DFT results

GeVO4 in I4_1md was studied in r2SCAN meta-GGA, where its largest atomic magnetic moment equals 0.80 μB, its μ_0M_s equals 0.00 T and its energy of the lowest non-ferromagnetic order relative to the ferromagnetic state equals -4 meV per magnetic atom.
Within r2SCAN+U, MnOF2 in I4/mcm is found to have a net spin moment of 0.8 μ_B/atom.
Within GGA-PBE, Nb5C3Te4 in P-3m1 is found to have a net spin moment of 0.0 μ_B/atom.
CsSeO3 in P2_1/m was studied in r2SCAN meta-GGA, where its E_form equals -1.3 eV atom⁻¹.
CsPbPS4 in P212121 was studied in GGA-PBEsol, where its net spin moment equals 0.0 μ_B/atom.
Within r2SCAN meta-GGA, MgPt2O4 in I4_1 is found to have an average volume per atom of 11 Å³/atom.
Within r2SCAN+D4, HgWTe2 in P-6m2 is found to have an E_form of 0.0 eV atom⁻¹.
Within DD-r2SCANH with spin-orbit coupling, Rb2SrS4 in I-42d is found to have a DD-r²SCANH direct–fundamental gap difference Eg,dir − Eg of 0.28 eV.
MgMnCl4 in Fdd2 (element: Mn) was studied in PBEsol+U+V (U and V by linear response), where its highest PBEsol+U+V on-site magnetic moment equals 4.50 μB.
RbYbBr3 in Pnma was studied in HSE06 hybrid DFT, where its theoretical direct gap Eg^dir equals 3.06 eV.
CaBeF4 in I41/amd was studied in HSE06 hybrid DFT, where its theoretical direct gap Eg^dir equals 10.26 eV, its crystal density equals 2.84 g/cc and its formation energy ΔEcp relative to the most competing phases equals -31 meV/atom.
PaSe2Cl in Cmcm was studied in optB86b-vdW, where its crystal density equals 6.93 g/cc.
Within GGA-PBE, RbAu2 in Fd-3m is found to have a net spin moment of 0.0 μ_B/atom.
Cu2MnGa in Fm-3m was studied in r2SCAN meta-GGA, where its net spin moment equals 1.0 μ_B/atom.
Within r2SCAN meta-GGA, V3Re3Os2B4 in Pm is found to have a crystal density of 14.32 g/cc, an atomisation energy per atom of 6.93 eV atom⁻¹ and a total density of states (TDOS) at EF of 0.62 per eV per atom.
Yb6Ni3Al7O24 in I-43d was studied in r2SCAN meta-GGA, where its average volume per atom equals 11 Å³/atom.
half-Heusler YPdSb in F-43m was studied in r2SCAN meta-GGA, where its decomposition energy for release of solid Sb equals 1.87 eV per Sb atom and its first-stage gravimetric antimony release capacity equals 28.8 %.
Within r2SCAN+U+rVV10, LiMnSi2O6 in Cmce is found to have an average volume per atom of 11 Å³/atom.
TaNbN in Pca2_1 was studied in GGA-PBEsol, where its average volume per atom equals 13 Å³/atom.
Within r2SCAN meta-GGA, Gd2Co3Ga in R-3m is found to have a largest atomic magnetic moment of 7.32 μB, a μ_0M_s of 1.20 T and a magnitude of the spin polarisation P at the Fermi energy of 44 %.
Within HSE06 hybrid DFT, K3TlS2 in Pn-3m is found to have a theoretical energy gap of 1.4 eV.
Be2FeO3 in Cm was studied in r2SCAN meta-GGA, where its theoretical energy gap equals 0.8 eV.
Cd3Zn in R-3m was studied in r2SCAN meta-GGA, where its average volume per atom equals 20 Å³/atom.
Within r2SCAN meta-GGA, La2PtCuSb4 in I-42m (no spin) is found to have a theoretical energy gap of 0.0 eV.